Simulation summary

WC predicts that MgCdZn2Se2S2 in C2 (remark: doubtful: it includes the strain energy of another functional's geometry) has an energy of mixing ΔE_mix (reference states: MgCdZn2Se4 and MgCdZn2S4, both in space group I-42m) of 3.882 meV per atom.